Calculated properties

Crystal; Space group; System; Method; Work function [eV]
TiZn3; -; (0001) film, about 8 Å thick; HISS; 3.90
intermetallic Ca2RhAl; R3m, rhombohedral; (11-20)-oriented surface, 6.3 Å thick film; MVS; 3.17
V4Al5; I4/mmm; (001) surface, 7.1 Å film; LDA; 4.54
Sc2SbSe; R-3m, rhombohedral; (11-20)-oriented surface, 9.9 Å thick film; EV93; 3.18